Computed values

HSE06 ΔSCF on r2SCAN geometries gives an O atom (neighbours Ga at 1.80 Å (which has 4 O), Zn at 1.96 Å (4 O), In at 2.12 Å (6 O); 3.21 Å from the defect) at interstitial H (charge -1; as H on metal; nearest metals Zn at 1.6 Å, In at 1.8 Å, In at 3.2 Å, In at 3.4 Å and Ga at 3.5 Å) in amorphous oxide with a metal composition of In:Ga:Zn = 2:1:1 (remark: not checked against measurements; a learned potential made the glass; usually not the lowest form at this charge; includes a lasting rearrangement of the glass; without the cell's charged background, about 0.2 eV higher per unit of positive charge) a ΔBE(O 1s) relative to the O mean in the defect-free film of -0.33 eV.
HSE06 ΔSCF on r2SCAN geometries gives an O atom (neighbours Zn at 1.87 Å (which has 4 O), Ga at 1.89 Å (4 O), In at 2.21 Å (6 O); 2.16 Å from the defect) at an O vacancy holding two H (charge 0; as two H on metals; the missing O was bonded to 1 In and 2 Ga; nearest metals Ga at 2.0 Å, Ga at 2.0 Å, In at 2.4 Å, Zn at 2.9 Å and Zn at 3.0 Å) in amorphous InGaZnO4 (remark: not checked against measurements; a learned potential made the glass) a ΔBE(O 1s) relative to the O mean in the defect-free film of -0.23 eV.
r2SCAN ΔSCF on r2SCAN+rVV10 geometries gives an O atom (in a molecule with no bond to the surface; bonded to H and S; donating an H bond to O) of intact adsorbed MeSO3H on amorphous SiO2 with a surface Si-CH3 density of 4.1 nm⁻² (coverage = 0.69/nm2) (remark: not checked against measurements; one small patch, and a learned potential made the glass) a core-level O 1s binding-energy shift (relative to O bonded to H and S in gaseous MeSO3H) of -2.01 eV, an initial-state part of the O 1s shift (relative to O bonded to H and S in gaseous MeSO3H) of -0.89 eV and a final-state (screening) part of the O 1s shift (relative to O bonded to H and S in gaseous MeSO3H) of -1.12 eV.
r2SCAN ΔSCF gives an O atom (neighbours In at 2.11 Å (which has 5 O), In at 2.12 Å (5 O), In at 2.13 Å (6 O), Zn at 2.15 Å (4 O); 2.58 Å from the defect) at an O vacancy holding one H (charge +1; as H on metal; the missing O was bonded to 3 In and 1 Zn; nearest metals Zn at 1.9 Å, In at 2.1 Å, In at 2.2 Å, In at 2.4 Å and In at 3.6 Å) in amorphous oxide with a metal composition of In:Ga:Zn = 4:1:1 (remark: not checked against measurements; a learned potential made the glass; without the cell's charged background, about 0.2 eV higher per unit of positive charge) a ΔBE(O 1s) relative to the O mean in the defect-free film of 0.40 eV.
PBEsol ΔSCF on r2SCAN geometries gives an O atom (bonded to 1 Si at 1.65 Å and 3 Mo at 2.17 to 2.44 Å; 1.5 Å into the amorphous SiO2 from the electrode's outer plane) in a stack of a-SiO2 between two Mo(110) contacts (1.8 extra O/nm²) (remark: atoms' shifts narrowly missed their lab check; one small model of the interface; the stack has a lower, rebuilt form; the shift's zero is unsure by a few tenths of an eV) an O 1s core-level shift with respect to the mean binding energy in a-SiO2 3–5.5 Å from the metal of -0.59 eV, an initial-state O 1s core-level BE shift (zero at the mean line 3–5.5 Å from the metal in amorphous SiO2) of 0.91 eV and a final-state part of the O 1s CLS (vs. a-SiO2 mean, 3–5.5 Å from the metal) of -1.50 eV.
HSE06 ΔSCF on r2SCAN geometries gives the complex formed by Al incorporated on the Zr sublattice and a H interstitial defect in HfZrO4 (Pc) (polar orthorhombic phase, Hf and Zr in alternate (001) planes, charge 0, atom: O with 1 H at 0.98 Å, 1 Al at 1.96 Å, 1 Hf at 2.38 Å and 1 Zr at 2.45 Å, 1.0 Å from the defect) (remark: such values missed their lab check) an O 1s BE shift referenced to the same crystallographic site in the pristine host of 1.81 eV and an O 1s BE shift referenced to the mean over O sites in the pristine host of 1.58 eV.
HSE06 ΔSCF predicts that an O atom (bonded to 2 Hf at 2.05 to 2.11 Å and 1 In at 2.16 Å; 0.7 Å into the amorphous HfO2 from the interface) in a stack of HfO2/InAs(001) stack (In-terminated substrate) (remark: atoms' shifts narrowly missed their lab check; one small model of the interface) has a ΔBE(O 1s) vs. the amorphous HfO2 interior mean of -0.49 eV.
r2SCAN ΔSCF on HSE06 geometries predicts that an O atom (bonded to 1 Si at 1.66 Å and 1 P at 1.66 Å with an angle of 152°; bonded to the added P; 0.1 Å into the Si0.75Ge0.25 from the Si0.75Ge0.25/SiO2 interface at the channel's upper face) at a Si dangling bond (backed by one Ge, one O and one Si) with P in place of the Si (charge 0; 0.5 Å into the Si0.75Ge0.25 from the Si0.75Ge0.25/SiO2 interface at the channel's upper face) in a stack of HfO2/SiO2 on Si0.75Ge0.25(001) strained to Si (remark: atoms' shifts narrowly missed their lab check; one small model of the interface; the alloy is an ordered stand-in) has a defect-induced shift in the O 1s binding energy of the same atom of 0.10 eV.